Relaxed structures from a DFT study of interstitial Ni at the Ga core of the Lomer edge dislocation in GaAs (F-43m)

They can include metastable forms and reference structures, such as a clean host or a free molecule. Learned potentials proposed many of the starting structures, and made any amorphous part.

The defect in the dipole's cell (As280Ga280Ni), relaxed in r2SCAN:
561
Lattice="19.9079 -20.1493 -2.0116 19.9108 20.1493 1.9971 0 0 16.0337" pbc="T T T"
Ga 19.953 -18.005 -0.008
As 22.049 -16.567 -0.008
As 18.077 -16.513 -0.007
Ga 20.443 -12.251 -0.008
Ga 24.433 -12.281 -0.007
Ga 16.547 -12.142 -0.006
Ga 12.633 -11.979 -0.005
As 26.511 -10.878 -0.008
As 18.534 -10.755 -0.007
As 22.454 -10.81 -0.009
As 10.616 -10.676 -0.004
As 14.64 -10.679 -0.006
Ga 8.629 -6.676 -0.007
Ga 12.593 -6.675 -0.006
Ga 16.495 -6.563 -0.007
Ga 20.366 -6.474 -0.008
Ga 24.376 -6.466 -0.009
Ga 28.468 -6.374 -0.01
Ga 32.582 -6.374 -0.011
As 10.61 -5.358 -0.008
As 6.713 -5.24 0
As 14.499 -5.223 -0.006
As 18.352 -5.036 -0.007
As 22.316 -5.026 -0.008
As 26.355 -4.972 -0.01
As 34.693 -4.973 -0.012
As 30.524 -4.851 -0.011
Ga 9.402 -1.227 0.042
Ga 11.836 -1.241 0.012
Ga 5.517 -0.862 0.032
Ga 15.674 -0.819 -0.006
Ga 1.531 -0.749 0
Ga 19.69 -0.742 -0.007
Ga 23.727 -0.698 -0.009
Ga 37.321 -0.699 -0.014
Ga 27.819 -0.62 -0.01
Ga 33.233 -0.62 -0.012
As 7.642 0.538 0.053
As 19.556 -19.405 1.997
Ga 18.294 -15.096 1.997
Ga 22.261 -15.142 1.996
As 20.331 -13.674 1.996
As 24.348 -13.736 1.996
As 16.479 -13.519 1.998
Ga 18.53 -9.36 1.997
Ga 22.454 -9.365 1.996
Ga 26.499 -9.389 1.996
Ga 30.526 -9.394 1.995
Ga 10.616 -9.333 2
Ga 14.627 -9.333 1.997
As 8.607 -8.017 1.999
As 12.623 -8.017 1.998
As 16.578 -7.932 1.997
As 20.469 -7.898 1.996
As 24.462 -7.926 1.995
As 28.511 -7.87 1.995
Ga 10.611 -4.035 2.003
Ga 6.83 -3.876 2.001
Ga 14.388 -3.867 2.002
Ga 18.157 -3.623 1.997
Ga 22.128 -3.594 1.996
Ga 26.219 -3.517 1.994
Ga 34.829 -3.518 1.992
Ga 30.525 -3.357 1.993
As 8.78 -2.527 2.008
As 12.439 -2.52 2.01
As 5.091 -2.246 2.025
As 16.107 -2.212 1.998
As 20.046 -2.147 1.997
As 24.057 -2.116 1.996
As 36.99 -2.118 1.991
As 28.222 -2.022 1.994
As 32.827 -2.022 1.992
Ga 8.228 1.928 2.016
Ga 13.057 1.916 2.001
Ga 4.059 2.095 2.002
Ga 17.18 2.099 1.997
Ga 21.192 2.145 1.996
Ga 25.13 2.204 1.996
Ga 35.926 2.206 1.99
Ga 28.795 2.681 1.994
Ga 32.262 2.681 1.992
As 10.637 3.129 1.993
As 6.253 3.463 2.002
As 14.997 3.472 2
As 19.098 3.584 1.997
As 23.069 3.635 1.996
As 26.771 3.93 1.994
As 34.285 3.933 1.992
As 30.528 4.277 1.993
Ga 8.603 7.73 2.007
Ga 12.643 7.737 2.008
Ga 16.711 7.867 2
Ga 20.702 7.896 1.997
Ga 24.597 8.005 1.995
Ga 28.512 8.169 1.994
As 10.619 9.253 2.003
As 14.637 9.276 2.003
As 18.689 9.334 1.999
As 22.609 9.391 1.996
As 26.504 9.467 1.995
Ga 24.631 13.571 1.999
Ga 16.763 13.682 2
Ga 20.766 13.666 1.997
As 18.82 15.12 1.999
As 22.776 15.1 1.997
Ga 19.952 -18.004 4.002
As 22.046 -16.566 4
As 18.076 -16.512 4.001
Ga 24.432 -12.282 4
Ga 20.442 -12.25 4.001
Ga 16.547 -12.142 4.002
Ga 12.633 -11.979 4.003
As 26.511 -10.88 3.999
As 18.533 -10.754 4.001
As 22.453 -10.81 4
As 10.616 -10.676 4.003
As 14.639 -10.679 4.001
Ga 8.633 -6.681 4.007
Ga 12.599 -6.678 4.004
Ga 16.499 -6.566 4.004
Ga 20.366 -6.474 4
Ga 24.376 -6.465 3.999
Ga 28.467 -6.373 3.998
Ga 32.582 -6.373 3.997
As 10.615 -5.367 4.006
As 6.726 -5.233 4.007
As 14.504 -5.227 4.005
As 18.353 -5.036 4.001
As 22.316 -5.025 4
As 26.355 -4.972 3.998
As 34.694 -4.973 3.996
As 30.524 -4.851 3.997
Ga 9.391 -1.239 4.006
Ga 11.827 -1.237 4.006
Ga 5.548 -0.83 4.009
Ga 15.674 -0.821 4.002
Ga 1.54 -0.746 4.007
Ga 19.689 -0.742 4.001
Ga 23.726 -0.698 4
Ga 37.324 -0.698 3.995
Ga 27.819 -0.62 3.998
Ga 33.234 -0.62 3.996
As 7.746 0.529 4.005
As 13.477 0.53 4.003
As 3.677 0.693 4.008
As 17.552 0.695 4.001
As 21.584 0.745 4
As 25.622 0.817 4
As 35.431 0.819 3.995
As 29.284 1.343 3.998
As 31.772 1.345 3.997
Ga 10.62 4.643 4.009
Ga 6.403 4.909 4.005
Ga 14.831 4.913 4.004
Ga 18.883 5.007 4.002
Ga 22.851 5.051 4.001
Ga 26.681 5.303 3.998
Ga 34.375 5.306 3.996
Ga 30.528 5.577 3.997
As 8.582 6.219 4.006
As 12.654 6.222 4.005
As 16.795 6.412 4.003
As 20.813 6.473 4.001
As 24.666 6.627 3.999
As 28.518 6.834 3.998
As 32.538 6.836 3.996
Ga 14.645 10.763 4.006
Ga 18.685 10.779 4.003
Ga 22.607 10.782 4.002
Ga 26.516 10.814 3.998
As 16.679 12.223 4.005
As 20.667 12.244 4.002
As 24.559 12.206 4.003
As 12.631 12.279 4.005
Ga 22.961 16.5 4.011
Ga 19.008 16.551 4.003
As 21.087 17.995 4.002
As 19.556 -19.405 6.006
Ga 18.294 -15.096 6.006
Ga 22.26 -15.142 6.005
As 20.331 -13.673 6.005
As 24.348 -13.736 6.004
As 16.479 -13.519 6.007
Ga 18.532 -9.362 6.007
Ga 22.454 -9.365 6.004
Ga 26.5 -9.389 6.001
Ga 30.526 -9.394 6
Ga 10.617 -9.335 6.008
Ga 14.629 -9.335 6.007
As 8.607 -8.024 6.009
As 12.626 -8.02 6.007
As 16.58 -7.935 6.007
As 20.47 -7.898 6.005
As 24.463 -7.926 6.003
As 28.511 -7.87 6.001
Ga 10.615 -4.032 6.008
Ga 6.842 -3.869 6.009
Ga 14.385 -3.862 6.008
Ga 18.158 -3.624 6.005
Ga 22.128 -3.594 6.004
Ga 26.219 -3.517 6.003
Ga 34.831 -3.518 6
Ga 30.526 -3.358 6.001
As 8.789 -2.518 6.008
As 12.437 -2.512 6.009
As 5.117 -2.221 6.012
As 16.108 -2.213 6.006
As 20.046 -2.147 6.005
As 24.057 -2.116 6.004
As 36.993 -2.117 5.999
As 28.222 -2.022 6.003
As 32.828 -2.022 6.001
Ga 8.18 1.904 6.011
Ga 13.047 1.913 6.007
Ga 4.057 2.097 6.013
Ga 17.177 2.098 6.005
Ga 21.191 2.145 6.005
Ga 25.129 2.205 6.004
Ga 35.926 2.207 5.999
Ga 28.795 2.681 6.002
Ga 32.262 2.682 6.001
As 10.617 3.11 6.009
As 6.242 3.469 6.011
As 14.991 3.468 6.007
As 19.096 3.583 6.006
As 23.068 3.635 6.005
As 26.771 3.93 6.003
As 34.284 3.933 6
As 30.528 4.278 6.001
Ga 8.601 7.723 6.01
Ga 12.635 7.726 6.008
Ga 16.709 7.866 6.006
Ga 20.701 7.895 6.006
Ga 24.597 8.004 6.003
Ga 28.512 8.168 6.002
As 10.617 9.249 6.009
As 14.632 9.27 6.008
As 18.687 9.333 6.006
As 22.608 9.389 6.005
As 26.505 9.467 6.002
Ga 24.642 13.578 6.005
Ga 16.765 13.683 6.008
Ga 20.766 13.663 6.009
As 18.823 15.121 6.007
As 22.777 15.095 6.013
Ga 19.953 -18.005 8.011
As 22.049 -16.567 8.009
As 18.077 -16.512 8.01
Ga 20.443 -12.251 8.011
Ga 24.433 -12.281 8.007
Ga 16.547 -12.142 8.012
Ga 12.633 -11.979 8.013
As 26.511 -10.878 8.005
As 18.534 -10.755 8.012
As 22.454 -10.811 8.008
As 10.617 -10.676 8.014
As 14.64 -10.679 8.012
Ga 8.633 -6.681 8.012
Ga 12.599 -6.678 8.01
Ga 16.498 -6.565 8.01
Ga 20.367 -6.474 8.009
Ga 24.377 -6.466 8.007
Ga 28.468 -6.374 8.006
Ga 32.582 -6.374 8.004
As 10.615 -5.368 8.01
As 6.726 -5.234 8.011
As 14.504 -5.226 8.01
As 18.354 -5.036 8.01
As 22.317 -5.026 8.008
As 26.355 -4.972 8.007
As 34.693 -4.973 8.004
As 30.525 -4.851 8.005
Ga 9.391 -1.24 8.01
Ga 11.826 -1.237 8.011
Ga 5.548 -0.83 8.015
Ga 15.674 -0.821 8.01
Ga 1.54 -0.746 8.018
Ga 19.689 -0.742 8.009
Ga 23.726 -0.698 8.008
Ga 37.324 -0.699 8.004
Ga 27.819 -0.62 8.007
Ga 33.234 -0.62 8.005
As 7.746 0.528 8.018
As 13.477 0.53 8.011
As 3.677 0.693 8.017
As 17.551 0.695 8.009
As 21.584 0.744 8.009
As 25.622 0.816 8.008
As 35.431 0.819 8.003
As 29.284 1.343 8.006
As 31.772 1.345 8.005
Ga 10.619 4.643 8.008
Ga 6.403 4.909 8.018
Ga 14.831 4.913 8.009
Ga 18.883 5.006 8.01
Ga 22.852 5.051 8.009
Ga 26.681 5.304 8.007
Ga 34.375 5.306 8.005
Ga 30.529 5.577 8.006
As 8.582 6.218 8.013
As 12.654 6.222 8.012
As 16.795 6.412 8.01
As 20.813 6.472 8.009
As 24.666 6.628 8.007
As 28.518 6.835 8.007
As 32.538 6.837 8.005
Ga 14.644 10.763 8.009
Ga 18.683 10.776 8.01
Ga 22.61 10.783 8.008
Ga 26.515 10.81 8.007
As 16.679 12.222 8.01
As 20.665 12.238 8.009
As 24.563 12.207 8.007
As 12.631 12.279 8.011
Ga 22.978 16.517 8.009
Ga 19.012 16.552 8.011
As 21.093 17.999 8.01
As 19.55 -19.406 10.014
Ga 18.296 -15.096 10.014
Ga 22.265 -15.145 10.014
As 20.335 -13.676 10.015
As 24.352 -13.735 10.011
As 16.48 -13.52 10.016
Ga 18.531 -9.36 10.015
Ga 22.455 -9.365 10.012
Ga 26.5 -9.389 10.01
Ga 30.526 -9.394 10.008
Ga 10.616 -9.333 10.017
Ga 14.627 -9.333 10.016
As 8.607 -8.017 10.02
As 12.624 -8.017 10.017
As 16.578 -7.932 10.016
As 20.47 -7.898 10.014
As 24.463 -7.926 10.011
As 28.511 -7.871 10.01
Ga 10.611 -4.035 10.013
Ga 6.83 -3.876 10.018
Ga 14.388 -3.866 10.014
Ga 18.157 -3.623 10.014
Ga 22.128 -3.595 10.013
Ga 26.22 -3.517 10.011
Ga 34.829 -3.519 10.009
Ga 30.525 -3.358 10.01
As 8.78 -2.528 10.008
As 12.438 -2.52 10.008
As 5.091 -2.245 9.998
As 16.107 -2.212 10.015
As 20.046 -2.147 10.014
As 24.057 -2.117 10.012
As 36.989 -2.118 10.007
As 28.222 -2.022 10.011
As 32.827 -2.022 10.009
Ga 8.227 1.926 10.008
Ga 13.057 1.916 10.014
Ga 4.059 2.095 10.023
Ga 17.18 2.099 10.013
Ga 21.192 2.145 10.013
Ga 25.13 2.205 10.013
Ga 35.926 2.206 10.007
Ga 28.795 2.681 10.011
Ga 32.262 2.682 10.009
As 10.636 3.129 10.025
As 6.253 3.462 10.021
As 14.996 3.472 10.014
As 19.098 3.583 10.014
As 23.069 3.635 10.013
As 26.771 3.931 10.011
As 34.285 3.933 10.009
As 30.528 4.278 10.01
Ga 8.603 7.73 10.012
Ga 12.643 7.737 10.009
Ga 16.711 7.866 10.014
Ga 20.702 7.895 10.013
Ga 24.598 8.004 10.012
Ga 28.513 8.168 10.011
As 10.62 9.253 10.014
As 14.637 9.276 10.012
As 18.688 9.333 10.015
As 22.609 9.389 10.011
As 26.505 9.467 10.013
Ga 24.641 13.577 10.01
Ga 16.764 13.682 10.015
Ga 20.766 13.662 10.01
As 18.822 15.12 10.014
As 22.776 15.095 10.005
Ga 19.959 -18.006 12.018
As 22.066 -16.574 12.017
As 18.082 -16.513 12.018
Ga 20.443 -12.25 12.018
Ga 24.435 -12.282 12.016
Ga 16.547 -12.142 12.019
Ga 12.633 -11.979 12.02
As 26.512 -10.878 12.015
As 18.534 -10.755 12.019
As 22.455 -10.811 12.016
As 10.616 -10.676 12.021
As 14.64 -10.679 12.02
Ga 8.629 -6.676 12.026
Ga 12.593 -6.675 12.021
Ga 16.495 -6.563 12.02
Ga 20.366 -6.475 12.017
Ga 24.376 -6.466 12.016
Ga 28.468 -6.374 12.014
Ga 32.582 -6.374 12.014
As 10.611 -5.359 12.023
As 6.712 -5.24 12.018
As 14.499 -5.224 12.021
As 18.352 -5.036 12.018
As 22.316 -5.026 12.017
As 26.355 -4.973 12.015
As 34.693 -4.974 12.013
As 30.524 -4.852 12.014
Ga 9.399 -1.228 11.976
Ga 11.834 -1.24 12.006
Ga 5.516 -0.861 11.992
Ga 15.674 -0.819 12.019
Ga 1.53 -0.75 12.025
Ga 19.69 -0.742 12.018
Ga 23.727 -0.698 12.016
Ga 37.321 -0.699 12.012
Ga 27.819 -0.62 12.015
Ga 33.233 -0.62 12.013
As 7.643 0.535 11.972
As 13.476 0.535 12.018
As 3.665 0.682 12.02
As 17.552 0.696 12.018
As 21.585 0.745 12.017
As 25.623 0.816 12.017
As 35.429 0.819 12.012
As 29.284 1.343 12.015
As 31.772 1.345 12.014
Ga 10.642 4.689 12.01
Ga 6.413 4.918 12.016
Ga 14.837 4.916 12.018
Ga 18.886 5.007 12.018
Ga 22.852 5.051 12.017
Ga 26.682 5.304 12.015
Ga 34.376 5.305 12.013
Ga 30.529 5.577 12.014
As 8.588 6.232 12.017
As 12.672 6.244 12.013
As 16.799 6.414 12.019
As 20.815 6.474 12.018
As 24.667 6.627 12.016
As 28.518 6.834 12.015
As 32.539 6.836 12.014
Ga 14.644 10.762 12.019
Ga 18.686 10.779 12.019
Ga 22.607 10.782 12.015
Ga 26.516 10.814 12.016
As 16.679 12.222 12.019
As 20.667 12.243 12.017
As 24.559 12.206 12.012
As 12.631 12.279 12.02
Ga 22.961 16.5 12.008
Ga 19.007 16.551 12.018
As 21.087 17.995 12.017
As 19.551 -19.406 14.022
Ga 18.296 -15.096 14.022
Ga 22.265 -15.144 14.02
As 20.334 -13.676 14.02
As 24.352 -13.735 14.022
As 16.48 -13.52 14.023
Ga 18.531 -9.36 14.023
Ga 22.454 -9.365 14.021
Ga 26.5 -9.389 14.02
Ga 30.526 -9.394 14.02
Ga 10.616 -9.334 14.025
Ga 14.627 -9.334 14.024
As 8.605 -8.021 14.026
As 12.624 -8.018 14.024
As 16.578 -7.933 14.023
As 20.47 -7.898 14.022
As 24.463 -7.926 14.02
As 28.511 -7.871 14.019
Ga 10.654 -4.019 14.024
Ga 6.801 -3.888 14.026
Ga 14.387 -3.861 14.024
Ga 18.159 -3.624 14.022
Ga 22.128 -3.595 14.021
Ga 26.22 -3.517 14.019
Ga 34.829 -3.519 14.018
Ga 30.525 -3.358 14.018
As 8.769 -2.57 14.024
As 12.45 -2.486 14.025
As 5.1 -2.219 14.029
As 16.11 -2.211 14.023
As 20.047 -2.147 14.022
As 24.057 -2.117 14.021
As 36.99 -2.118 14.016
As 28.222 -2.022 14.019
As 32.827 -2.022 14.017
Ni 8.438 -0.191 14.033
Ga 13.057 1.922 14.024
Ga 4.071 2.07 14.029
Ga 8.278 2.081 14.028
Ga 17.182 2.1 14.022
Ga 21.193 2.145 14.022
Ga 25.131 2.204 14.021
Ga 35.929 2.206 14.016
Ga 28.796 2.681 14.019
Ga 32.264 2.681 14.018
As 10.671 3.204 14.025
As 6.259 3.482 14.028
As 14.998 3.474 14.024
As 19.1 3.584 14.023
As 23.07 3.635 14.022
As 26.772 3.931 14.02
As 34.287 3.932 14.017
As 30.53 4.277 14.018
Ga 8.604 7.731 14.026
Ga 12.642 7.737 14.025
Ga 16.712 7.867 14.023
Ga 20.702 7.896 14.022
Ga 24.597 8.005 14.02
Ga 28.512 8.169 14.019
As 10.62 9.253 14.026
As 14.637 9.276 14.025
As 18.689 9.335 14.023
As 22.609 9.391 14.02
As 26.504 9.468 14.02
Ga 24.631 13.571 14.016
Ga 16.763 13.681 14.024
Ga 20.766 13.665 14.022
As 18.82 15.12 14.023
As 22.776 15.1 14.021
As 13.476 0.535 16.029
As 3.666 0.682 16.039
As 17.552 0.696 16.026
As 21.585 0.744 16.026
As 25.623 0.816 16.025
As 35.429 0.819 16.02
As 29.284 1.343 16.023
As 31.772 1.344 16.022
Ga 10.642 4.688 16.041
Ga 6.413 4.918 16.04
Ga 14.837 4.916 16.03
Ga 18.886 5.007 16.027
Ga 22.852 5.051 16.026
Ga 26.682 5.304 16.024
Ga 34.376 5.306 16.021
Ga 30.529 5.577 16.022
As 8.587 6.232 16.035
As 12.672 6.244 16.037
As 16.799 6.415 16.028
As 20.815 6.474 16.027
As 24.667 6.628 16.024
As 28.518 6.835 16.023
As 32.539 6.836 16.021
Ga 14.644 10.762 16.03
Ga 18.685 10.779 16.028
Ga 22.607 10.783 16.025
Ga 26.513 10.812 16.024
As 16.679 12.222 16.029
As 20.667 12.243 16.027
As 24.558 12.208 16.024
As 12.631 12.279 16.03
Ga 22.975 16.511 16.026
Ga 19.009 16.55 16.028
As 21.088 17.993 16.027
